Computed values

When TaPt<sub>5</sub>Cu<sub>2</sub> (space group I4/mmm) is calculated with r2SCAN, the unscreened Drude plasma energy is 3.45 eV, the lowest of the three principal unscreened plasma energies is 3.39 eV, the energy of the lowest-lying plasmon is 21.69 eV, the solar absorptance of an opaque sample is 39 %, the luminous transmittance of a 10 nm thick film is 15 % and the width of the photon-energy range with hyperbolic dispersion is 0.00 eV.
We ran r2SCAN on Nb<sub>3</sub>PN (space group Cmcm) and found that its unscreened Drude plasma energy is 3.97 eV, its lowest of the three principal unscreened plasma energies is 2.59 eV, its energy of the lowest-lying plasmon is 21.31 eV, its localised surface plasmon Q factor (−ε<sub>1</sub>/ε<sub>2</sub>) for 633 nm light is 0.19, its solar absorptance of an opaque sample is 36 % and its luminous transmittance of a 10 nm thick film is 22 %.
When WPd<sub>6</sub>Pt<sub>2</sub> (space group C2/m) is calculated with r2SCAN, the unscreened Drude plasma energy is 3.89 eV, the lowest of the three principal unscreened plasma energies is 3.39 eV, the localised surface plasmon Q factor (−ε<sub>1</sub>/ε<sub>2</sub>) for 633 nm light is 0.33, the solar absorptance of an opaque sample is 30 %, the luminous transmittance of a 10 nm thick film is 11 % and the width of the photon-energy range with hyperbolic dispersion is 0.00 eV.
We ran r2SCAN on Pd<sub>3</sub>Cu<sub>4</sub>Au (space group P4/mmm) and found that its unscreened Drude plasma energy is 5.83 eV, its lowest of the three principal unscreened plasma energies is 5.74 eV, its localised surface plasmon Q factor (−ε<sub>1</sub>/ε<sub>2</sub>) for 633 nm light is 0.58, its solar absorptance of an opaque sample is 33 %, its luminous transmittance of a 10 nm thick film is 28 % and its width of the photon-energy range with hyperbolic dispersion is 0.00 eV.
When Ti<sub>5</sub>WC<sub>6</sub> (space group C2/m) is calculated with r2SCAN, the unscreened Drude plasma energy is 4.93 eV, the lowest of the three principal unscreened plasma energies is 4.59 eV, the energy of the lowest-lying plasmon is 13.10 eV, the solar absorptance of an opaque sample is 50 %, the luminous transmittance of a 10 nm thick film is 29 % and the width of the photon-energy range with hyperbolic dispersion is 0.00 eV.
When Sc<sub>4</sub>RhAgAu<sub>2</sub> (space group R-3m) is calculated with r2SCAN, the unscreened Drude plasma energy is 5.05 eV, the lowest of the three principal unscreened plasma energies is 4.72 eV, the energy of the lowest-lying plasmon is 12.05 eV, the localised surface plasmon Q factor (−ε<sub>1</sub>/ε<sub>2</sub>) for 633 nm light is 0.55, the solar absorptance of an opaque sample is 40 % and the luminous transmittance of a 10 nm thick film is 54 %.
When CaAl (space group I4/mmm) is calculated with r2SCAN, the unscreened Drude plasma energy is 3.54 eV, the lowest of the three principal unscreened plasma energies is 3.09 eV, the energy of the lowest-lying plasmon is 11.94 eV, the localised surface plasmon Q factor (−ε<sub>1</sub>/ε<sub>2</sub>) for 633 nm light is 0.38, the solar absorptance of an opaque sample is 40 % and the luminous transmittance of a 10 nm thick film is 28 %.
We ran r2SCAN on NdNiGe<sub>2</sub> (space group Cmcm) and found that its unscreened Drude plasma energy is 4.48 eV, its lowest of the three principal unscreened plasma energies is 3.52 eV, its energy of the lowest-lying plasmon is 15.82 eV, its solar absorptance of an opaque sample is 46 %, its luminous transmittance of a 10 nm thick film is 28 % and its width of the photon-energy range with hyperbolic dispersion is 0.00 eV.